The (110) facet of Sb2 Sc3 Te1 (space group I4/mmm) was studied in DFT (r2SCAN), where its E_vac − E_F equals 3.67 eV.